* Al3Ga3InP4Sb3 in #8: PET-OMat-S+D3(BJ) (machine-learned potential) incompressibility 63 GPa
* CuGe2La2Pd in #187, using the La2NiCuGe2 cell parameters: GGA-PBEsol bulk resistivity at room temperature 47.9 μΩ cm
* Mo2Ni6Ru3W in #12, under biaxial strain of -3.6% in the (001) plane, other dimensions fixed: r²SCAN N(E) within ~0.4 eV of EF 0.763 states/eV per atom, E(ε) − E(0) 75.64 meV atom⁻¹, average of the two in-plane principal stresses (tension taken as positive) -29.80 GPa
* MgSSe4Zn4 in #160: r²SCAN+rVV10+SOC (remark: doubtful: it includes the strain energy of another functional's geometry) formation energy -0.97 eV per atom